Simulation summary

Formula	System	Functional	Remark	Quadrupole coupling C_Q of ¹⁷O [MHz]
low-density non-crystalline InGaZnO4 (mass density 5.24 g/cm³)	O atom (bonded to 1 Ga and 2 Zn; 3.46 Å from the defect) at interstitial H (charge +1; as a hydroxyl; nearest metals Ga at 2.4 Å, Zn at 2.5 Å, Ga at 2.7 Å, Ga at 3.4 Å and Zn at 3.5 Å)	LAK on r2SCAN geometries	such values missed their lab check; a learned potential made the glass	4.75